DFT results

compound; case; functional; remark; electric quadrupole coupling constant C_Q of the O-17 nucleus [MHz]; η_Q
InGaZnO4 quenched into the amorphous state at 3 K ps⁻¹; "O atom (bonded to 2 In, 1 Ga and 1 Zn; 3.62 Å from the defect) at an O vacancy holding one H (charge +1; as H on metal; the missing O was bonded to 3 In; nearest metals In at 2.1 Å, In at 2.1 Å, In at 2.2 Å, Zn at 2.9 Å and Ga at 3.4 Å)"; DFT-r2SCAN; "such values missed their lab check; a learned potential made the glass"; -2.31; 0.52